the Ag6SiO8S (112) surface in #141 (terminated by Ag over AgO) was studied in r²SCAN, where its Ag surface-atom displacement along the outward normal, referenced to the slab center equals -0.47 Å. Within r²SCAN, the Ti3Mg2O8 (100) surface in #12 (terminated by Mg over 4 O) is found to have a Mg surface-atom displacement along the outward normal, referenced to the slab center of -0.69 Å. The (001) surface of Sr2MnWO6 in P21/c (ending in half a plane of Sr over O) was studied in r2SCAN+U, where its Sr surface-atom displacement along the outward normal, referenced to the slab center equals -0.42 Å. The (110) surface of Ca2MnGaO5 in Ima2 (ending in half a plane of Mn over CaO) was studied in r²SCAN, where its Mn surface-atom displacement along the outward normal, referenced to the slab center equals -0.19 Å.